DFT results

RPBE predicts that H at the Σ13 (510)[001] symmetric tilt grain boundary in bcc W (one solute atom per 0.77 nm²) (remark: the same calculation in r2SCAN missed its lab check) has a minimum segregation energy over all sites, relative to an interstitial site in bulk W (negative if bound) of -1.19 eV.